DFT results

1. SnSe (tin monoselenide), nanosheet: HSE06 calculated smallest direct gap 3.148 eV
2. ordered Cd0.8Hg0.2S (space group #44): PBEsol hole mass (harmonic mean over directions) 0.212 m_e, shear modulus (Hill average) 17.28 GPa, Young's modulus (Hill average) 47.38 GPa
3. Ti-Cd-Pb compound Ti2CdPb (space group #47): PBE formation energy 0.1 eV per atom
4. RbKNb2O6 (space group P4/mmm): r2SCAN calculated band gap 1.9 eV
5. ordered In0.5Al0.5P0.5As0.5 (space group #160), +1% biaxial strain in the (0001) plane: PBEsol+D3(BJ) volume 24 Å³ per atom
6. ordered Sc0.4In0.4Ga0.2N (space group #160), +1% biaxial strain in the (0001) plane, other dimensions held: PBEsol mean distance to the nearest neighbour 2.247 Å, shortest distance from N to its first shell of neighbours 2.190 Å, longest distance from N to its first shell of neighbours 2.333 Å
7. Lu2LaAlO6 (space group I4/m): r²SCAN+rVV10 (remark: doubtful: it includes the strain energy of another functional's geometry) formation energy -3.3 eV per atom
8. ordered Si0.5Ge0.5 (space group #166), -1% biaxial strain in the (0001) plane: SevenNet-l3i5 (machine-learned potential) lowest optical phonon at the zone centre (negative if imaginary) 102.2 cm⁻¹